compound; symmetry; case; functional; remark; result
Ir2Pd2CoNi3Si4; Fmm2, no. 42; C2 order; SevenNet-0 (machine-learned potential); -; energy relative to the Fmm2 order -0.001 meV/atom
NiSiS2Se; C2/m, no. 12; on the lattice of PdSiS2Se; HSE06; -; computed smallest direct gap 2.848 eV
CoNi; Pmma, no. 51; at 20 GPa; r2SCAN; -; bulk modulus 313 GPa
Sr2CrTaO6; P4/mbm, no. 127; -; TASK; not the ground state; "onset of strong absorption (10 per μm) 3.616 eV; reflectance at 589 nm 14.13 %; refractive index at 589 nm 2.203; extinction coefficient at 589 nm 0.049; refractive index at 193 nm 2.339; extinction coefficient at 193 nm 1.315"
Co3Pd; P-6m2, no. 187; -; EAM (force field); -; "shear modulus (Hill average) 56.89 GPa; Young's modulus (Hill average) 154.2 GPa; elastic constant C11 258.7 GPa; elastic constant C12 157.5 GPa; elastic constant C13 121.3 GPa; elastic constant C33 282.0 GPa"
CaZrN2; I4_1/amd, no. 141; -; HSE06; -; volume 13.1 Å³/atom
Hg2ZnTe3; Immm, no. 71; on the lattice of Cd2ZnTe3; r2SCAN; -; "mean distance to the nearest neighbour 2.932 Å; mean distance from the Hg site to its 6 nearest neighbours 3.027 Å"
Mg7S5Se2; R-3m, no. 166; -2.4% biaxial strain in the (0001) plane, other dimensions held; PBEsol; -; electron effective mass 0.33 m_e
K2Li2HfS4; C2/m, no. 12; on the lattice of K2Li2HfSe4; HSE06; doubtful; hole mass (harmonic mean over directions) 0.788 m_e
Ni5Mn3; I4/mmm, no. 139; -; MEAM (force field); doubtful: it relaxed to a cell whose proportions differ from the given one's by over 8%; volume 11.5 Å³/atom
Pb2SnS2Te; I4/mmm, no. 139; -; r2SCAN; -; computed band gap 0.00 eV
Ti4CrMoCo2; P4/mmm; -; LAK; -; magnetic moment 0.43 μB/atom
V3Mn4Ge; R-3m, no. 166; -; r2SCAN; doubtful; formation energy -0.29 eV/atom
VCo3Ge3Si; R3, no. 146; -; PBEsol; -; density of states within about 0.2 eV of the Fermi level 0.965 states/eV per atom
Pb5Se6; C2/m, no. 12; on the lattice of Sn5Se6; BLYP; -; density of states within about 0.4 eV of the Fermi level 0.533 states/eV per atom
CaYSe2; R-3m, no. 166; +1.5% biaxial strain in the (0001) plane; r2SCAN; -; volume 25.2 Å³/atom